DFT results

According to DFT (r2SCAN), ordered BaPt2Sn0.5Ge1.5 (space group P-4m2) has a plasma energy ħω_p of 4.34 eV, a root mean square (RMS) electron velocity on the Fermi surface of 5.81 ×10⁵ m/s, a figure of merit ρ0λ of 15.9 ×10⁻¹⁶ Ω m², an ωp,min of 2.91 eV, a Drude plasma energy (maximum over directions) of 4.90 eV and a resistivity scaling figure of merit ρλ for the best axis of 12.2 ×10⁻¹⁶ Ω m². According to DFT (r2SCAN), Ag4 Al2 Zn5 (space group P2/m) has an interband imaginary permittivity ε″ at 3 eV of 11 and an interband imaginary permittivity ε″ at 5 eV of 2.5. According to DFT (r2SCAN), Ag3 In1 Mg1 (space group P2_1/c) has a dNN(Ag–Ag) of 2.72 angstrom, a Mg–Ag nearest-neighbor distance of 2.82 angstrom and an Ag–In nearest-neighbor distance of 2.88 angstrom. At the DFT (r2SCAN) level, Au1 Cu1 In1 Pd1 (space group F-43m) shows an ε1 at 633 nm of -8.3 and an imaginary part of the dielectric function at 633 nm of 2.2. At the DFT (r2SCAN) level, O4 P1 Sc1 (space group Cmcm) shows a hole eff. mass (a direction) of 1.1 m₀, a mh* along b of 2.0 m₀ and a c-axis hole effective mass of 45 m₀. According to DFT (r2SCAN), Ca2 Cu2 Mn1 Pd5 (space group P4/mbm) has a formation energy per atom of -0.5 eV atom⁻¹. At the DFT (r2SCAN) level, Ni2Rh6Pt (space group C2/m) shows a density of states at the Fermi energy of 1.28 per eV per atom. According to r2SCAN+rVV10, LaO(NO3) (space group Pcca) has a bulk/shear modulus ratio of 2.06, a speed of longitudinal sound waves of 4.86 km/s, a sound velocity vT (shear mode) of 2.64 km/s, a mean sound velocity vm of 2.94 km/s, a Debye temperature θD of 376 K and a κ_min of 1.0 W/(m K).